First-principles data

Formula & Symmetry & Case & Theory & Formation energy [eV] \\
\hline
FeNbF6 & Fm-3m & neutral V_{F}, 32-site supercell, all Δμ = 0 relative to the elemental phases & r²SCAN & 5.43 \\